Simulation summary

homogeneous gas-phase protolytic reaction between Si(CH₃)₄ and CH₃OH producing Si(CH₃)₃(OCH₃) and CH₄; ωB97X-D3(BJ); first reactant's reacting Si–C bond length 1.88 Å; Mayer bond index for the Si-C bond that reacts in the first reactant 1.12; atomic charge of Si in the first reactant from Hirshfeld population analysis 0.39 e; reacting H-O bond distance in reactant 2 0.96 Å; Mayer bond order of the reacting H-O bond in the second reactant 0.98
aqueous oxidation of the Si-As bond of SiH2(OH)-AsH2 (a cluster model of arsenic-doped silicon) by H2O2 with HCl, 3 further explicit waters, etchant at 1 mol/L, its parts already together, an alternative to the lowest path found, multistep oxidation; ωB97M-V/C-PCM//B3LYP-D4 (remark: this method missed its lab check); effective activation Gibbs energy at 25 °C (maximum rise above the lowest preceding minimum, reactants included) 87.4 kJ mol⁻¹
structurally rearranged model of a-Si₃N₄ with F and NH species, one impact of a neutral 50 eV Ar atom, incident at 75° from the normal, on a line that passes 1.95 Å from F 0.4 Å below the top and 1.99 Å from H 0.7 Å above the top, slab at 0 K; r2SCAN molecular dynamics (remark: one trajectory, not a mean; a learned potential made the glass); max. Ar depth relative to the highest host atom (positive below, negative above) -0.78 Å; r_min(projectile–F) over the trajectory 1.64 Å; r_min(projectile–H) over the trajectory 1.93 Å; r_min(projectile–N) over the trajectory 2.77 Å; r_min(projectile–Si) over the trajectory 3.06 Å; highest recoil energy among the slab's silicon atoms 3.44 eV
SiO₂ layer on the (111) surface of silicon, added F atom (bonded to 1 Si at 1.61 Å; 1.8 Å into the amorphous SiO2 from the interface) at a Si dangling bond (backed by two O and one Si) with added F (charge 0; 1.6 Å into the amorphous SiO2 from the interface) in a stack; r2SCAN ΔSCF on HSE06 geometries (remark: atoms' shifts narrowly missed their lab check; one small model of the interface); Si-VBM-referenced F 1s binding energy Eb with single-line calibration to experiment 686.21 eV
formation of cyclo[CCCHCHCH]* and H* from cyclo[CCHCHCHCH]* on the Rh(100) facet; harmonic transition-state theory on rev-vdW-DF2 (remark: this method missed its lab check on barriers); log10 kf(200 °C) in s⁻¹ 7.9; log10 kf(300 °C) in s⁻¹ 8.9; log10 kf(400 °C) in s⁻¹ 9.5; common logarithm of the rate constant of the back reaction in s⁻¹ per site, at 300 °C and unit coverages 8.6
cubic GaAs, Zn atom occupying a Ga lattice site paired with an As monovacancy, net spin 0 μB at charge 0 and 1 μB at charge -1, in a metastable form at charge 0; r2SCAN (remark: one charge is never the lowest (negative U)); ΔQ (0/-1) 5.44 amu^½ Å; largest atom displacement on changing charge state, 0/-1 0.60 Å
interstitial N₂ molecule in a-InGaZnO of composition In:Ga:Zn = 1:4:1; HISS (remark: a learned potential made the glass; not checked against measurements; a lower hop is often missed; one hop doesn't show how mobile it is; the sites that gave a value needn't be typical); standard deviation of the lowest single-hop N₂ migration barrier over void-adjacent sites in charge state 0 0.86 eV
TiRu (space group Pm-3m), vacancy-assisted Cr migration, on Ru's site, paired with a vacancy of Ru; r2SCAN (remark: not checked against measurements; an upper bound; activation energies built on it missed their lab check); migration barrier in all three dimensions 4.17 eV; highest transition-state energy among the impurity hops, referenced to the ground-state impurity–vacancy complex 2.98 eV
monoclinic As2Se3 (space group P21/c), Ni on As's site, on the 4e site with 3 Se neighbours at a mean 2.42 Å; HSE06 (remark: this method missed its lab check on levels); 300 K emission peak width (FWHM) for capture of a CBM electron by the 0 charge state 0.29 eV
pristine CoSi₂(111) slab with Si-Co-Si trilayer termination after S adsorption at 8.2 per nm², 1.10 nm² cell; r2SCAN+rVV10 (remark: a rebuilt layer, which a real surface needn't reach); WF 5.27 eV; work-function difference, modified minus unmodified surface -0.06 eV
first intermediate in the aqueous cleavage of the Si-N bond of SiF2-NH in the ring SiF2NH(SiH2NH) (a cluster model of silicon nitride) by F⁻, 3 further explicit waters, etchant at 1 mol/L, associative path; at this point: adduct; B3LYP-D4/C-PCM; Si–N(leaving group) distance 1.859 Å
α-quartz SiO2 (space group P3221), F on O's site next to Hf on Si's site, charge 0, spin 1/2, about C1 symmetry, nucleus: O with 2 Si at 1.62 Å, 1.62 Å from the atom with the most spin, the lower in isotropic coupling's size of 2 such; HSE06 (remark: this charge is never the stable one); p contribution to the site's PAW-sphere spin magnetisation 0.017 electrons
amorphous ternary oxide containing indium and gallium in a mole ratio of 2 to 1, O atom (of those within 4 Å) whose 1s level changes most at an O vacancy (charge +2); HSE06 ΔSCF on r2SCAN geometries (remark: not checked against measurements; a learned potential made the glass; without the cell's charged background, about 0.2 eV higher per unit of positive charge; some sites aren't minima in HSE06; some sites include a lasting rearrangement of the glass); site-averaged O 1s CLS (35 sites, site BE minus mean O BE in the defect-free film) 0.30 eV; O 1s core-level shift (CLS) from the mean O 1s BE of the defect-free film, minimum across 35 sites -1.03 eV; shift in O 1s core-electron binding energy (ΔCEBE) from the O average of the film without defects, maximum of 35 sites 1.31 eV; mean O 1s binding-energy shift of the 11 sites coordinated by 2 In and 1 Ga, referenced to the mean for O in the defect-free film 0.16 eV; mean O 1s binding-energy shift of the 7 sites coordinated by 2 In and 2 Ga, referenced to the mean for O in the defect-free film 0.50 eV; O 1s BE shift vs. the defect-free film's O mean (average of the 5 sites with 3 In as bonded neighbors) 0.28 eV
theta-Al₂O₃, Mg atom occupying an Al lattice site paired with a Si atom occupying an Al lattice site, charge +1, spin 1/2, on the Al site with 4 O at a mean 1.77 Å and the Al site with 6 O at a mean 1.93 Å, about C1 symmetry, nucleus: Al with 6 O at 1.87 to 1.96 Å, 1.96 Å from the atom with the most spin; DD-PBE0 on HSE06 geometries (remark: HSE06, which gave the structure, may spread the hole too far; the isotropic part lacks core polarization); a_iso(²⁷Al) -15.8 MHz; ²⁷Al dipolar hyperfine coupling b (A∥ = a_iso + 2b) 1.18 MHz
rhombohedral Bi2Se3 (space group R-3m), interstitial P; HSE06 (remark: a lower state may be missing; spin-orbit coupling matters here, and is left out; a charge may not be stable; an unsure finite-size correction; this method missed its lab check); ε(5+/3+) − Ev 0.28 eV; Ec − ε(5+/3+) 0.56 eV
wet-etch step in which H₃PO₄ in water breaks the Al-O bond of the Al₂O₃ cluster model AlCl₂(H₂O)-OAl(OH)₂(H₂O), 3 further explicit waters, etchant at 1 mol/L, a path on which the metal first binds the new group; r2SCAN-D4/SMD//B3LYP-D4 (remark: this method missed its lab check; the metal has fewer neighbors than in many solids, so may react far more easily than its film; the metal may hold too few waters; ωB97M-V's barriers on metals are below measured ones; forms with a further bridge, which can be much lower, were left out); effective activation Gibbs energy at 25 °C (maximum rise above the lowest preceding minimum, reactants included) 31.9 kJ mol⁻¹; log10 k (Eyring, per bond, k in s⁻¹, 25 °C, 1 M etchant) 7.2